r²SCAN predicts that the (001) surface of SnGe in Pmma (12.5 Å film, hydrogen-capped) has an electron affinity χ of 4.68 eV. SCAN gives Ga substituting for Sn (site 2 of 4) in Sn5GeSi10 in P2 (1 in 10) (remark: doubtful: it includes the strain energy of another functional's geometry) a ΔE$_{sub}$ of -0.11 eV. PBE predicts that Cd on the In site (Cd$_{In}$) in InGa$_{2}$AlO$_{6}$ (indium gallium aluminum oxide) in R3, rhombohedral (1/4 substitution) has a total spin moment m$_{s}$ of the cell of 1 μB and a maximum local spin moment of 0.103 μB. SevenNet-l3i5+D3(BJ) (machine-learned potential) predicts that a neutral vacancy on the Ga sublattice (V$_{Ga}$) in wurtzite GaN (Ga-rich limit, 36-atom supercell) has an E$_{f}$ of 7.28 eV. PBE predicts that Cd$_{4}$HgS$_{5}$ (cadmium mercury sulfide) in I$\bar{4}$m2, tetragonal (remark: without LO-TO splitting) has a top zone-centre optical mode of 275 cm^-1. r²SCAN predicts that the (111) surface of CaF2 in Fm-3m (15.7 Å film) has a mean nearest-neighbor separation of 2.347 Å, an extent of the slab's atomic coordinates along the surface normal of 14.14 Å and a closest atom–atom distance of 2.338 Å. r²SCAN predicts that a (100) slab of As1 P1 Ta2 in Imm2, orthorhombic (10.1 Å thick) has a workfunction of 4.78 eV. LDA predicts that Ag1 F2 H1 in R$\bar{3}$m, rhombohedral has a computed bandgap energy of 1.39 eV.